First-principles data

Calculations on the (100) surface of C<sub>3</sub>Si<sub>2</sub>Sn (Imm2, orthorhombic) (thickness t = 6.5 Å) with DFT (LDA) yield an E<sub>vac</sub> − E<sub>CBM</sub> of 4.93 eV.
Calculations on the (001) surface of galena (lead sulfide) (Fm-3m, cubic) (thickness t = 8.8 Å) with DFT (PBEsol) yield a specific surface energy of 0.31 J m⁻².
With DFT (LDA), we obtain for the (11-20) surface of CoNiSi<sub>4</sub> (R-3m, rhombohedral) (thickness t = 3.8 Å) (remark: doubtful) a near-Fermi-level density of states (DOS, window half-width ≈ 0.2 eV) of 0.509 states/eV per atom.
With MACE-MPA-0 (machine-learned potential), we obtain for W2TiMoSi8 (P-1) an incompressibility of 239 GPa.
With DFT (PBE), we obtain for the (001) surface of monoclinic cobalt diantimonide (P2<sub>1</sub>/c, monoclinic) (thickness t = 11.7 Å) a specific surface energy of 0.79 J m⁻².
With r2SCAN+D3(BJ), we obtain for Pb substituting for In (site 1 of 2) in γ-InSe (R3m) (1 in 14) a lattice constant a of 4.047 Å, a mean distance between the dopant and its 4 nearest neighbours of 2.868 Å and a relative change in mean atomic volume of 0.998 %.
Calculations on Co<sub>2</sub>C (dicobalt carbide) (Pnnm, orthorhombic) with DFT (LDA) yield a near-Fermi-level density of states (DOS, window half-width ≈ 0.2 eV) of 0.821 states/eV per atom.
Calculations on the (100) surface of ZrGeTe (P4/nmm) (7.7 Å film) with DFT (PBEsol) yield a WF of 4.34 eV.